{"formula": "PdInF5", "sg": "P63/mmc, hexagonal", "xc": "r²SCAN", "enthalpy of formation [eV/atom]": -1.9}
{"formula": "CsHgF2", "sg": "P4/mmm, tetragonal", "xc": "r²SCAN", "enthalpy of formation [eV/atom]": -2.0}